Computed values

rVV10 gives S₆ScY₃ (space group Cm) a formation energy of -2.14 eV per atom.

HSE06 predicts that LuNb₂O₈Y (space group Cm) has a formation energy of -3.22 eV per atom.

r2SCAN+rVV10 gives Cd₂Mg₃S₃Se₂ (space group Imm2) a formation energy of -1.27 eV per atom.

PET-OMat-S (machine-learned potential) gives CsLaSSe (space group R3m) a formation energy of -1.85 eV per atom.

PBEsol predicts that ZrFe5O3 (space group P31m) has a formation energy of -0.78 eV per atom.

RPA@r2SCAN predicts that HfPt3B (space group Pm-3m) has a formation energy of -0.41 eV per atom.

r2SCAN+rVV10 gives S₃SeTiZr (space group Cm) a formation energy of -1.65 eV per atom.

LDA+SOC predicts that lithium hydrogen selenide (space group Amm2) (remark: doubtful: it includes the strain energy of another functional's geometry) has a formation energy of -0.58 eV per atom.

PBEsol gives BaLi₂O₄Sn (space group I-42m) a formation energy of -2.09 eV per atom.

r²SCAN predicts that Ag₃CsK₂Sb₂ (space group R-3m) has a formation energy of -0.45 eV per atom.

rVV10 predicts that CHf₂N₃Zr₂ (space group Pmm2) (remark: doubtful: it includes the strain energy of another functional's geometry) has a formation energy of -1.61 eV per atom.

PBEsol predicts that Au₆GaHf (space group P4/mmm) has a formation energy of -0.19 eV per atom.